DFT-r2SCAN run on HfZrIr3W (space group R3m) finished: bulk modulus = 257 GPa
r²SCAN+SOC run on BaAg6In6 (space group C2/m), neutral barium antisite on the indium site (BaIn) (site 1 of 3), 26-atom supercell finished: density of states within about 0.4 eV of the Fermi level = 0.343 states/eV per atom
SOGGA run on CoAlSi (space group F-43m), copper at the cobalt position (CuCo), 1/8 substitution finished: density of states within about 0.4 eV of the Fermi level = 0.579 states/eV per atom
DFT-HSE06 run on Mg2CdZnO4 (space group Cm) finished: formation energy = -1.97 eV/atom
DFT-r2SCAN run on YSc4AlN6 (space group Pm), tin at the scandium position (SnSc) (site 4 of 4), 1/16 substitution finished: lattice constant a = 4.555 Å, lattice constant b = 4.555 Å, lattice constant c = 7.073 Å, mean distance from the doped site to its 6 nearest neighbours = 2.253 Å, change in volume per atom = 0.075 %
DFT (LDA) run on ZrCoGa2 (space group Cmcm), (010) surface, 9.4 Å film finished: calculated band gap = 0.00 eV
DFT-HSE06 run on BaAsF (space group C2/m), (010) facet, d_slab = 4.5 Å finished: ionization energy = 2.99 eV
vdW-DF-cx run on Ta3WIr4 (space group Pmmm), silver at the iridium position (AgIr) (next to 4 Ir and 8 Ta), 1/16 substitution finished: density of states within about 0.4 eV of the Fermi level = 0.630 states/eV per atom
DFT-r2SCAN run on MnP-type ZrTe, (110) facet, d_slab = 6.7 Å (remark: doubtful: the cells may differ in a second way, such as a distortion that only some of them made, so their differences needn't come from the stated change) finished: surface energy = 1.01 J/m2
DFT-HSE06 run on scheelite-type KTcO4 (space group I41/a), (001) surface, 12.6 Å film finished: electron affinity = 3.96 eV
DFT-r2SCAN run on CrCuAl (space group P4/nmm), Cd substituting for Al, 1 in 8 finished: lattice constant a = 2.956 Å, lattice constant c = 8.615 Å, mean distance from the doped site to its 14 nearest neighbours = 2.771 Å, change in volume per atom = 2.114 %
r²SCAN+SOC run on Zr2Pt2Ga (space group C2/c), (100) surface, 4.4 Å film (remark: doubtful: it includes the strain energy of another functional's geometry) finished: surface energy = 1.80 J/m2
DFT-HSE06 run on ordered SrCuSb0.25As0.75 (space group I4mm) (remark: doubtful: it includes the strain energy of another functional's geometry) finished: energy of mixing from SrCuAs and SrCuSb in the P4/nmm structure = 12.86 meV/atom
EAM (force field) run on Pt4AgCu5 (space group P4/mmm), (101) surface, 8.1 Å film finished: surface energy = 2.22 J/m2
LAK run on LiGaMn2O6 (space group R3) (remark: doubtful: it includes the strain energy of another functional's geometry) finished: formation energy = -2.12 eV/atom
r²SCAN+SOC run on La2AsTe (space group R-3m), (10-10) surface, 11.4 Å film finished: work function = 3.30 eV